According to DFT-PBE, the (100) surface of ScVGe2 (Pmn21) (5.6 Å film) has a nearest-neighbor distance averaged over all atoms of 2.571 Å, a slab thickness between the outermost nuclei of 4.185 Å and a shortest nearest-neighbor distance of 2.474 Å.